Calculated properties

[r2SCAN] monoclinic NbMgSr2O6 in C2/m, (001) plane strained biaxially by -1.5%: a-axis lattice constant = 9.646 Å, b = 5.566 Å, cell length c = 5.683 Å, density = 5.138 g/cm3, mean nearest-neighbour distance = 2.105 Å, shortest center-to-vertex distance in the Nb coordination polyhedron = 1.968 Å
[HSE06] tetragonal AuSr2LiO4 in P4/mmm, (001) plane strained biaxially by -2%: a-axis lattice constant = 5.594 Å, cell length c = 3.451 Å, density = 6.812 g/cm3, mean nearest-neighbour distance = 2.136 Å, shortest center-to-vertex distance in the Li coordination polyhedron = 1.971 Å, maximum distance from Li to its first-shell neighbors = 1.971 Å
[r2SCAN] LaRuPbSi in P21/m, +1% uniaxial strain along [010]: a-axis lattice constant = 4.543 Å, b = 4.460 Å, cell length c = 9.088 Å, density = 8.751 g/cm3, mean nearest-neighbour distance = 2.636 Å, shortest center-to-vertex distance in the Si coordination polyhedron = 2.374 Å
[r2SCAN+D3(BJ)] monoclinic Ta3SBr7 in Cm, ε_[010] = +1.5%, uniaxial: a-axis lattice constant = 12.23 Å, b = 7.193 Å, cell length c = 8.776 Å, density = 6.780 g/cm3, mean nearest-neighbour distance = 2.555 Å, shortest center-to-vertex distance in the Ta coordination polyhedron = 2.393 Å